Computed values

Ag5 Al1 Ca6 (Immm) by r2SCAN → absorption of a small sphere in water (400 to 700 nm) 42 μm²/μm³, absorption of a small sphere in water (700 to 1350 nm) 5.5 μm²/μm³
ScCu4Zn2 (I4/mmm) by r2SCAN → absorption of a small sphere in water (400 to 700 nm) 21 μm²/μm³, absorption of a small sphere in water (700 to 1350 nm) 4.0 μm²/μm³
Ir2MoIn (P4/mmm) by r2SCAN → absorption of a small sphere in water (400 to 700 nm) 12 μm²/μm³, absorption of a small sphere in water (700 to 1350 nm) 4.2 μm²/μm³
Ga2 Ni3 Tb1 (P6/mmm) by r2SCAN → absorption of a small sphere in water (400 to 700 nm) 19 μm²/μm³, absorption of a small sphere in water (700 to 1350 nm) 4.5 μm²/μm³
Ir3 La1 Si2 (Imma) by r2SCAN → absorption of a small sphere in water (400 to 700 nm) 13 μm²/μm³, absorption of a small sphere in water (700 to 1350 nm) 4.8 μm²/μm³
MoNi3Zn2 (P4/mmm) by r2SCAN → absorption of a small sphere in water (400 to 700 nm) 15 μm²/μm³, absorption of a small sphere in water (700 to 1350 nm) 4.3 μm²/μm³
La3Ag2In (P4/mmm) by r2SCAN → absorption of a small sphere in water (400 to 700 nm) 23 μm²/μm³, absorption of a small sphere in water (700 to 1350 nm) 5.7 μm²/μm³
Ge1 N1 Pt1 Sr2 (P2$_1$/m) by r2SCAN → absorption of a small sphere in water (400 to 700 nm) 22 μm²/μm³, absorption of a small sphere in water (700 to 1350 nm) 9.3 μm²/μm³
CrPd3Pt4 (I4/mmm) by r2SCAN → absorption of a small sphere in water (400 to 700 nm) 12 μm²/μm³, absorption of a small sphere in water (700 to 1350 nm) 2.7 μm²/μm³
Ag1 Au2 Y2 (P4/mbm) by r2SCAN → absorption of a small sphere in water (400 to 700 nm) 31 μm²/μm³, absorption of a small sphere in water (700 to 1350 nm) 6.0 μm²/μm³
Pt1 Si2 Y1 (Immm) by r2SCAN → absorption of a small sphere in water (400 to 700 nm) 12 μm²/μm³, absorption of a small sphere in water (700 to 1350 nm) 6.3 μm²/μm³
Ba3 Ge4 Pd2 (C2/m) by r2SCAN → absorption of a small sphere in water (400 to 700 nm) 19 μm²/μm³, absorption of a small sphere in water (700 to 1350 nm) 7.1 μm²/μm³